Simulation summary

We ran r²SCAN+rVV10 on InSe3Sn (space group P-31m, #162) and found that its average volume per atom is 27.8 Å^3/atom.
We ran PET-OMAD-S (machine-learned potential) on ClI5NbRb (space group P1, #1) and found that its average volume per atom is 37.7 Å^3/atom.
We ran PET-MAD-S 1.6 (machine-learned potential) on Ir4Mg (space group I4/m, #87) and found that its average volume per atom is 14.4 Å^3/atom.
When Rh5ScTi4 (space group P4/mmm, #123) is calculated with PBEsol, the average volume per atom is 14.8 Å^3/atom.
We ran r²SCAN+D3(BJ) on Cu2GaRhSc4 (space group R-3m, #166) and found that its average volume per atom is 17.0 Å^3/atom.
When CsH6KPd (space group F-43m, #216) is calculated with PBEsol, the average volume per atom is 17.4 Å^3/atom.
When CS2Sc4Se (space group I4/mmm, #139) is calculated with LDA, the average volume per atom is 16.2 Å^3/atom.
We ran PBEsol on CuSe2Ti6 (space group P-62m, #189) and found that its average volume per atom is 15.3 Å^3/atom.